r²SCAN gives Ti3PdAu [I4mm] a Fermi-level density of states g(E$_F$) in the presence of SOC of 0.58 per eV per atom.